First-principles data

CrSCl in Pmmn, sheet, 2 layers by HSE12 → maximum spin magnetic moment on a single atom 2.961 Bohr magnetons
monoclinic BiMnCuSe₃ in P2₁/m, (100)-oriented surface, film thickness 15.1 Å by r²SCAN+rVV10 (remark: not the ground state) → maximum spin magnetic moment on a single atom 4.447 Bohr magnetons
cubic MnRb₂Cl₆ in Fm-3m by r2SCAN → maximum spin magnetic moment on a single atom 3.010 Bohr magnetons
Ir4CoAl5 in P4/mmm, (110) surface, 8.4 Å film by BEEF-vdW (remark: doubtful) → maximum spin magnetic moment on a single atom 0.379 Bohr magnetons
Cs2KMoBr6 in Fm-3m by LDA+SOC → maximum spin magnetic moment on a single atom 2.423 Bohr magnetons, maximum magnitude of the site-projected orbital moment 0.025 Bohr magnetons
YMoO3 in Pnma, (100) surface, 11.8 Å film by HISS (remark: not the ground state) → maximum spin magnetic moment on a single atom 1.962 Bohr magnetons
β-BiFeO3 in Pnma, (100) surface, 5.5 Å film by HSE06 (remark: not the ground state; doubtful: the result may have an error that comes from the set-up or the analysis) → maximum spin magnetic moment on a single atom 3.992 Bohr magnetons
FeCoNi2 in P-3m1, (11-20) surface, 6.2 Å film by HSE06 → maximum spin magnetic moment on a single atom 3.463 Bohr magnetons
hexagonal NbMo₂VSe₈ in P-6m2, selenium-site chlorine (site 4 of 4), 1 of 24 replaced by rVV10 → maximum spin magnetic moment on a single atom 0.929 Bohr magnetons
triclinic Nb₄Li₁₂PO₁₃ in P1 by BEEF-vdW (remark: doubtful) → maximum spin magnetic moment on a single atom 0.000 Bohr magnetons
Ba2HoNbO6 in Fm-3m by r²SCAN-L → maximum spin magnetic moment on a single atom 3.820 Bohr magnetons
CaCoF4 in I41/a, (101) surface, 9.4 Å film by HSE06 → maximum spin magnetic moment on a single atom 2.712 Bohr magnetons
orthorhombic europium(II) iodide in Pbca by PBEsol → maximum spin magnetic moment on a single atom 6.942 Bohr magnetons
rhombohedral CrSc₃S₆ in R-3 by PBEsol+U → maximum spin magnetic moment on a single atom 3.196 Bohr magnetons
CuB4O7 in Cmcm by SOGGA → maximum spin magnetic moment on a single atom 0.649 Bohr magnetons
monoclinic VCsP₂S₇ in C2 by r2SCAN → maximum spin magnetic moment on a single atom 1.807 Bohr magnetons
monoclinic VTi₂HfO₈ in Cm by PBEsol → maximum spin magnetic moment on a single atom 0.725 Bohr magnetons
O3-NaCoO2 in R-3m, (11-20) surface, 5.8 Å film by r2SCAN (remark: doubtful: the run may have ended in a false, metastable or unconverged electronic or spin state) → maximum spin magnetic moment on a single atom 2.987 Bohr magnetons
Rb2VCl4Br2 in I4/mmm, (101) surface, 11.5 Å film by mBEEF → maximum spin magnetic moment on a single atom 1.149 Bohr magnetons
cubic Ni₈N in Fm-3m by HSE06 → maximum spin magnetic moment on a single atom 0.794 Bohr magnetons
V₂TiSe₆, neutral antisite titanium on the vanadium sublattice in a sheet, 27-atom supercell by HISS → maximum spin magnetic moment on a single atom 1.811 Bohr magnetons
trigonal BiCoRbCl₆ in P312, (11-20)-oriented surface, film thickness 6.7 Å by r²SCAN+rVV10 (remark: doubtful: the result may have an error that comes from the set-up or the analysis) → maximum spin magnetic moment on a single atom 2.557 Bohr magnetons
trigonal ZrP₂O₆F₂ in P-3, neutral fluorine interstitial, 33-atom supercell by r²SCAN+D3(BJ) → maximum spin magnetic moment on a single atom 0.109 Bohr magnetons
cubic FeLiCs₂Cl₆ in Fm-3m, (110)-oriented surface, film thickness 14.1 Å by MS-PBEl (remark: not the ground state) → maximum spin magnetic moment on a single atom 4.006 Bohr magnetons
HMnCl3 in P-1, sheet, 1 layer by SOGGA (remark: not the ground state) → maximum spin magnetic moment on a single atom 4.438 Bohr magnetons
orthorhombic ZnNi₂SrF₈ in Cmmm by r²SCAN+rVV10 → maximum spin magnetic moment on a single atom 1.758 Bohr magnetons
monoclinic VZrSi₂O₇ in C2 by PBEsol+SOC → maximum spin magnetic moment on a single atom 2.547 Bohr magnetons, maximum magnitude of the site-projected orbital moment 0.047 Bohr magnetons
tetragonal Fe₄VTi₃ in P4/mmm, (110)-oriented surface, film thickness 8.2 Å by PBEsol (remark: doubtful) → maximum spin magnetic moment on a single atom 0.129 Bohr magnetons
tetragonal potassium tetrafluoronickelate(II) in I4/mmm, (001)-oriented surface, film thickness 19.4 Å by sX-LDA (remark: not the ground state) → maximum spin magnetic moment on a single atom 1.859 Bohr magnetons
FrMnBr3 in P63/mmc by LDA+U (remark: not the ground state) → maximum spin magnetic moment on a single atom 4.568 Bohr magnetons
monoclinic SnBi₂FeO₆ in P2₁/c by PBEsol+U → maximum spin magnetic moment on a single atom 3.654 Bohr magnetons
monoclinic Sn₃VSSe₇ in Pm by HISS → maximum spin magnetic moment on a single atom 1.791 Bohr magnetons